TiSi2(010) (Fddd)/trigonal SrMg2As2(10-11) contact
functional: r²SCAN+rVV10 with HSE06 band edges
remark: this method failed a lab check: a barrier's change between two metals on one substrate
electron barrier: 0.588 eV
hole barrier: 1.27 eV

perovskite SrBiO3(011)/SiC(111)A (F-43m) interface, lattice match 3
functional: r²SCAN+rVV10 with HSE06 band edges
valence offset (film less substrate): 0.292 eV
conduction offset (film less substrate): -0.842 eV

fcc Au(111)/cubic Na2S(111) contact
functional: r²SCAN+rVV10 with HSE06 band edges
remark: this method failed a lab check: a barrier's change between two metals on one substrate
electron barrier: 1.84 eV
hole barrier: 1.75 eV

I4/mmm In(001) on Pnma CaSc2O4(001), fit 2
functional: r²SCAN+rVV10
remark: this method failed a lab check: work of separation
work of separation: 0.784 J/m²

tetragonal CoPt(100)/δ-Ni2Si(100)
functional: r²SCAN+rVV10
work of separation: 4.40 J/m²
shortest distance across: 2.36 Å
contact potential: -0.134 eV

trigonal CaZn2P2(10-11)/orthorhombic Sb2Se3(100) interface
functional: r²SCAN+rVV10 with HSE06 band edges
valence offset (film less substrate): 1.09 eV
conduction offset (film less substrate): 1.25 eV

TiO2(110) (P42/mnm)/cubic TiCoSb(110) interface
functional: r²SCAN+rVV10 with HSE06 band edges
valence offset (film less substrate): -2.52 eV
conduction offset (film less substrate): -0.545 eV

cubic MgPd(110)/cubic TiN(100)
functional: r²SCAN+rVV10
work of separation: 1.54 J/m²
shortest distance across: 2.37 Å
contact potential: 1.40 eV